First-principles data

We ran r2SCAN-L on MgCu [P4/mmm, tetragonal] and found that its average volume per atom is 15 Å³ per atom.
We ran DFT-LDA on TaMoGe2Si2 [Amm2] and found that its average DOS within approximately ±0.2 eV of the Fermi level is 0.282 states/eV per atom.
We ran r2SCAN+D4 on ordered SrTe₀.₂₅Se₀.₇₅ [R3̄m, rhombohedral] (remark: without LO-TO splitting) and found that its highest Γ-point phonon frequency is 188 cm-1.
When RuRh₂Ag [P4/mmm, tetragonal] is calculated with SCAN, the average DOS within approximately ±0.2 eV of the Fermi level is 0.849 states/eV per atom and the average vF is 4.865 10⁵ m/s.
When CsZn₄BiAs₂ [P4/mmm, tetragonal] (at 1.5 GPa) is calculated with r2SCAN meta-GGA, the min. optical phonon freq. at Γ (imag. as negative) is -44.26 cm-1.
We ran BEEF-vdW on ScTiCu [P4/nmm, tetragonal] and found that its average DOS within approximately ±0.2 eV of the Fermi level is 1.251 states/eV per atom.
When MgPd₅ [Cmmm, orthorhombic] (+2.4% biaxial strain in the (001) plane, other dimensions held) is calculated with PET-MAD-S 1.6 (machine-learned potential) (remark: without LO-TO splitting), the highest Γ-point phonon frequency is 237 cm-1.
We ran MS2 on K₂PtF₄ [P4/mmm, tetragonal] and found that its theoretical E_gap is 1.7 eV.
When Zr₂ZnGa₃ [R3̄m, rhombohedral] is calculated with r2SCAN meta-GGA, the bulk resistivity × MFP, c direction is 27.15 10⁻¹⁶ Ω m².
When Al2PAsO8 [Cmmm] (+3.6% shear strain between [001] and [100]) is calculated with r2SCAN meta-GGA, the min. optical phonon freq. at Γ (imag. as negative) is 190.2 cm-1.
When CaPdAlSi₂ [I4̄m2, tetragonal] (+1.2% biaxial strain in the (100) plane) is calculated with HSE06 hybrid DFT (remark: without LO-TO splitting), the highest Γ-point phonon frequency is 426 cm-1.
We ran SG4 on ordered Mg₀.₅Cd₀.₅Te [P4̄m2, tetragonal] (+1.2% biaxial strain in the (001) plane) and found that its strain energy per atom is 0.973 meV atom⁻¹ and its half-trace of the in-plane stress tensor (compression negative) is 0.412 GPa.
When Na₂InAsIBr₅ [P1, triclinic] is calculated with r2SCAN meta-GGA, the average volume per atom is 33 Å³ per atom.
When Nb2PbC [P63/mmc] is calculated with r2SCAN+rVV10, the formation energy from the elements is -0.4 eV per atom.
When ScSbSe₃ [P2₁/m, monoclinic] is calculated with r2SCAN+D3(BJ), the theoretical lowest direct bandgap is 1.052 eV.
When In₂Al₂N₃P [Cm, monoclinic] (+0.5% uniaxial strain along [001]) is calculated with HSE06 hybrid DFT, the average volume per atom is 15 Å³ per atom.
We ran rev-vdW-DF2 on CaAuAg [Imma, orthorhombic] and found that its average DOS within approximately ±0.2 eV of the Fermi level is 0.609 states/eV per atom.
We ran DFT (PBEsol) on NiAs-type TiS (+4.5% shear strain between [11-20] and [1-100]) and found that its min. optical phonon freq. at Γ (imag. as negative) is 249.2 cm-1.
When Mg₄Bi₂AsPO₁₂ [Amm2, orthorhombic] is calculated with r2SCAN meta-GGA (remark: doubtful: two programs disagree under PBEsol), the shortest As–neighbor distance in the first coordination shell is 1.661 Å.
When VH₄O₂BrCl [Cm, monoclinic] is calculated with PBEsol+SOC (remark: not the ground state; doubtful), the me* is 1.22 mₑ.
We ran SCAN on Sc₅InN₆ [Pmmm, orthorhombic] and found that its theoretical lowest direct bandgap is 0.845 eV.
We ran r2SCAN meta-GGA on Ba₅SrSSe₃Te₂ [Cm, monoclinic] and found that its theoretical E_gap is 2.1 eV.
We ran PET-OMAD-S (machine-learned potential) on Ti₆C [P3̄1m, trigonal] (on the lattice of Ti6N) (remark: without LO-TO splitting) and found that its highest Γ-point phonon frequency is 629 cm-1.
We ran DFT (PBEsol) on Ba₂CaB₂Se₄S₂ [P1̄, triclinic] and found that its static dielectric constant κ is 13.